First-principles data

Formula, System, Theory, Remark, Result
decomposition of surface-bound N2O to surface-bound N2 and O on Ir(111) already carrying 9.7 O adatoms per nm², cell cross-section 1.03 nm^2, RPBE//rev-vdW-DF2, "the layer rearranges into a higher form than its reference, and a lower one may exist; the search may have missed a lower arrangement of the layer; the reactant is unbound in this method, so this means little", activation barrier from the adsorbed reactant 1.38 eV
reaction Ru(dmpd)2* → Ru(CH3C(CH)CHC(CH2)CH3)(dmpd)* + H* on Ru(0001) precovered with 7.5 NH per nm², "1.59 nm² cell, dmpd: 2,4-dimethylpentadienyl", r2SCAN+rVV10//rev-vdW-DF2, the same calculation in rev-vdW-DF2 missed its lab check on clean surfaces' barriers; the layer has a lower arrangement that the search missed, activation barrier from the adsorbed reactant 0.31 eV; energy of the transition state relative to the gas-phase reactant -0.23 eV
the reaction CH3OH* → CH3* + OH* on Al-terminated NiAl(100), -, RPBE//rev-vdW-DF2, -, activation barrier from the adsorbed reactant 0.90 eV; energy of the transition state relative to the gas-phase reactant 0.38 eV
the reaction Co(CH2CHCH2)(CO)2* → Co(CH2CHCH2)(CO)* + CO* on Co/Si-terminated CoSi2(110), -, optB88-vdW//rev-vdW-DF2, the same calculation in rev-vdW-DF2 missed its lab check; the saddle is mainly another motion than the bond's breaking, activation barrier from the adsorbed reactant 0.55 eV
reaction Rh(hfac)(CO)2* → Rh(CF3C(O)CC(CF3)O)(CO)2* + H* on Rh(211) precovered with 1.1 hfac per nm², "1.78 nm² cell, hfac: hexafluoroacetylacetonate", rev-vdW-DF2, "this method missed its lab check on clean surfaces' barriers; a lower path, on which other bonds change too, may exist", activation barrier from the adsorbed reactant 1.75 eV; energy of the transition state relative to the gas-phase reactant -1.60 eV
CH3OH* decomposition to CH2OH* and H* on the (110) face of molybdenum carrying 2.3 acetylacetonate groups per square nanometer, "1.75 nm² cell, acac: acetylacetonate", optB88-vdW//rev-vdW-DF2, "the same calculation in rev-vdW-DF2 missed its lab check on clean surfaces' barriers; the layer has a lower arrangement that the search missed; the barrier may be too high, as the path starts above the reactants' lowest state", activation barrier from the adsorbed reactant 1.25 eV; reverse activation barrier from the separately adsorbed products 1.06 eV
CH3CH(CH3)N* → CH3C(CH3)N* + H* on θ-CuAl2(101) (Al/Cu-terminated), -, RPBE//rev-vdW-DF2, -, activation barrier from the adsorbed reactant 1.45 eV